## RbCsTeCl₄Br₂ (I-4m2, tetragonal)
r2SCAN+SOC results
mixing energy relative to Cs₂TeCl₄Br₂ and Rb₂TeCl₄Br₂ in the I4/mmm structure: 1.585 meV atom⁻¹